Task: estimate the HSE06 result for Ca<sub>3</sub>N<sub>2</sub> (tricalcium dinitride) (C2/m) (remark: doubtful: it includes the strain energy of another functional's geometry).
Answer: enthalpy of formation -0.70 eV per atom
As measured, Ca3N2 (Ia-3) has a formation enthalpy of -431 kJ/mol (298 K).

Task: estimate the HSE03+SOC result for a substitutional Mo impurity at the Ti site (Mo<sub>Ti</sub>) (site 2 of 3) in titanium tungsten aluminum carbide Ti<sub>3</sub>WAl<sub>2</sub>C<sub>2</sub> (P3m1) (1 of 12 replaced).
Answer: N(E) within ~0.4 eV of E<sub>F</sub> 0.354 states/eV per atom

Task: estimate the HSE06 result for Pd2OCl2 (I41/amd).
Answer: theoretical band gap E<sub>g</sub> 2.49 eV

Task: estimate the r²SCAN result for the (110) surface of TiSnS3Se (Imm2) (5.0 Å film).
Answer: electron work function 5.11 eV

Q: What does MVS give for the (110) surface of MgAgBi (F-43m) (11.7 Å film)?
A: The electron work function is 4.09 eV.

Q: What does r2SCAN+rVV10 give for Ag substituting for Si in B20 NiSi (P213) (1 in 16)?
A: The N(E) within ~0.4 eV of E<sub>F</sub> is 0.292 states/eV per atom.

Task: estimate the HISS+SOC result for the (100) surface plane of strontium zinc bismuth antimonide SrZnBiSb (I4/mmm) (film thickness 11.2 Å) (remark: doubtful: it includes the strain energy of another functional's geometry).
Answer: surface energy per unit area 0.57 J m-2

Task: estimate the PBEsol+D3 result for an isolated sheet of orthorhombic silicon diarsenide (3-layer-thick film).
Answer: conduction band minimum below the vacuum level 4.06 eV

Task: estimate the HSEsol result for the (101) surface of WGe2 (I4/mmm) (15.3 Å film).
Answer: N(E) within ~0.2 eV of E<sub>F</sub> 0.321 states/eV per atom

Q: What does r²SCAN give for the (001) surface plane of In<sub>2</sub>S<sub>2</sub>Se (C2/c) (film thickness 14.9 Å)?
A: The conduction band minimum below the vacuum level is 5.54 eV.

Q: What does r²SCAN give for a neutral missing Al atom (v<sub>Al</sub>) in intermetallic Sc<sub>2</sub>Ga<sub>8</sub>Al (P4/mmm) (44-site supercell)?
A: The N(E) within ~0.4 eV of E<sub>F</sub> is 0.327 states/eV per atom.

Q: What does PBEsol give for the rubidium iridium oxide Rb<sub>4</sub>IrO<sub>4</sub> (C2/m)?
A: The enthalpy of formation is -1.21 eV per atom.

Task: estimate the rev-vdW-DF2 result for the (001) surface plane of intermetallic Y<sub>6</sub>Rh<sub>5</sub>Ga (Immm) (film thickness 21.7 Å).
Answer: N(E) within ~0.2 eV of E<sub>F</sub> 0.626 states/eV per atom

Q: What does SOGGA give for Pt12GaSn3 (P4/mmm)?
A: The N(E) within ~0.4 eV of E<sub>F</sub> is 0.400 states/eV per atom.

Task: estimate the r²SCAN result for the (001) surface of MoCoGe (Pnma) (3.5 Å film).
Answer: electron work function 4.48 eV

Task: estimate the HSE06 result for Hg<sub>6</sub>ZnSe<sub>3</sub>Te<sub>4</sub> (Cm).
Answer: theoretical energy separation between the highest filled and lowest empty states 0.000 eV

Q: What does PBEsol give for the magnesium palladium antimonide Mg<sub>2</sub>Pd<sub>3</sub>Sb (P-3m1)?
A: The lowest Γ-point phonon frequency excluding acoustic modes (imaginary reported as negative) is 71.66 cm-1.

Task: estimate the BEEF-vdW result for a neutral missing Cu atom (v<sub>Cu</sub>) (12-fold site) in intermetallic AuCu<sub>2</sub> (P6<sub>3</sub>/mmc) (supercell of 36 atoms, under copper-rich conditions) (remark: doubtful: it includes the strain energy of another functional's geometry).
Answer: formation energy 0.06 eV

Q: What does PBEsol give for intermetallic CaPd<sub>3</sub>Au<sub>2</sub> (P6/mmm)?
A: The enthalpy of formation is -0.43 eV per atom.

Q: What does AM05 give for neutral antisite Nb on the Ti sublattice (Nb<sub>Ti</sub>) in TiNb<sub>3</sub>CN<sub>3</sub> (Pm-3m) (32-atom supercell, referenced to the pure elements) (remark: doubtful: it includes the strain energy of another functional's geometry)?
A: The formation energy is 1.42 eV.

Q: What does optB88-vdW give for HfZrCN (P3m1)?
A: The N(E) within ~0.4 eV of E<sub>F</sub> is 0.226 states/eV per atom.

Q: What does PBEsol+DMFT give for the (001) surface plane of zirconium cobalt silicide ZrCoSi (Pnma) (film thickness 17.6 Å)?
A: The largest persistent d-electron local moment in the paramagnet is 0.274 μ_B, the largest instantaneous d-shell magnetic moment is 1.419 μ_B and the mass enhancement m*/m is 1.233.

Q: What does HSE06 give for AgCuAl2Te4 (I-42m)?
A: The lattice parameter along the a axis is 6.085 Å, the length of lattice vector c is 12.59 Å, the density ρ is 5.244 g/cm3, the mean nearest-neighbour distance is 2.633 Å and the minimum interatomic distance is 2.600 Å.

Task: estimate the r²SCAN result for a substitutional Ni impurity at the Fe site (Ni<sub>Fe</sub>) in L12 Fe<sub>3</sub>Ge (1 of 24 replaced).
Answer: lattice parameter along the a axis 3.662 Å, average nearest-neighbor distance at the 12-coordinate dopant site 2.578 Å and relative change in mean atomic volume -0.314 %